Calculated properties

| Formula | Symmetry | System | experiment | Functional | Remark | Result |
|---|---|---|---|---|---|---|
| SnReS4 | P3m1 | at 1.5 GPa | - | vdW-DF2 | - | calculated energy band gap 0.00 eV |
| ZrW | Cmmm | lattice fixed to that of ZrTa | - | r²SCAN | - | bulk modulus 125 GPa |
| Pt3IrGe2Si2 | Pm | biaxially strained by -1.5% in the (010) plane | - | PET-MAD-S 1.6 (machine-learned potential) | - | volume 15.3 Å^3/atom |
| Nb2AsP | Imm2 | +2% biaxial strain in the (001) plane | - | GGA-PBE | - | softest optical mode frequency at q = 0 (negative if unstable) 149.5 cm⁻¹ |
| FeCoPt | C2/m | - | - | GGA-PBEsol | - | lattice parameter a 8.596 Å; b lattice parameter 2.641 Å; c-axis lattice parameter 7.315 Å; theoretical density 13.63 g/cc; mean NN distance 2.566 Å; conventional unit-cell parameter β 114.6 degrees |
| GaAlN2 | Pmc2_1 | - | - | GGA-PBEsol | - | static dielectric constant ε0 9.5 |
| TaRhCo2 | P4/mmm | - | - | r²SCAN | - | volume 12.7 Å^3/atom |
| Sr2CaO3 | P-3m1 | - | - | GW (G0W0 from PBE) | - | calculated energy band gap 5.20 eV |
| HfZrW2Mo2 | Imm2 | at 3 GPa | - | PET-OMAD-S (machine-learned potential) | - | volume 17.6 Å^3/atom |
| Fe4Ta4Si7 | I4/mmm | - | a = 12.591, c = 4.976 Å (Co4Zr4Ge7 type) | GGA-PBE | - | lattice parameter a 12.54 Å; c-axis lattice parameter 5.003 Å |
| CaF2 | Fm-3m | biaxially strained by -1% in the (001) plane | unstrained CaF2 (Fm-3m): electronic permittivity 2.056 (at visible frequencies) | GGA-PBEsol | - | softest optical mode frequency at q = 0 (negative if unstable) 263.5 cm⁻¹; ⟨ε∞⟩ 2.323 |
| LuIn2Ga | P4/mmm | - | - | PW91 | - | D(E) averaged from about 0.2 eV below to about 0.2 eV above EF 0.397 states/eV per atom; ⟨vF⟩ 7.636 10⁵ m/s; G_VRH 24.76 GPa; modulus of elasticity (Hill average) 65.16 GPa; second-order elastic constant C11 93.78 GPa; second-order elastic constant C12 36.40 GPa |
| Ta3NbC4 | Pmm2 | - | - | LDA | - | volume 11.1 Å^3/atom |
| BaHgPbSe3 | P-6 | - | - | GGA-PBE | - | volume 42.6 Å^3/atom |
| anatase-type ZrO2 | - | biaxially strained by -1% in the (110) plane | - | GGA-PBEsol | - | CBM effective mass 0.60 m_0 |
| InGaAlP3 | Imm2 | - | - | GGA-PBEsol | doubtful | CBM effective mass 0.17 m_0 |